- gas-phase ion-pair formation e⁻ + Sn(iPr)(NMe2)3 → Sn(iPr)(NMe2)2⁺ + NMe2⁻ + e⁻: r2SCAN-D4//ωB97X-D3(BJ) (remark: not checked against measurements) reaction threshold energy from thermochemistry at 0 K 7.76 eV
- cubic RhAl (rhodium aluminide) (Pm3̄m), suspended 0.58 nm diameter [100]-oriented nanowire, longitudinal transport at 300 K, one 6-atom Al₃Rh₃ unit per period: RPBE on rescaled r2SCAN geometries (remark: not checked against measurements) ballistic conductance at E − E_F = -0.2 eV 3.80 G₀, ballistic conductance at E − E_F = -0.1 eV 3.08 G₀, ballistic conductance at E − E_F = +0.1 eV 3.43 G₀, ballistic conductance at E − E_F = +0.2 eV 3.01 G₀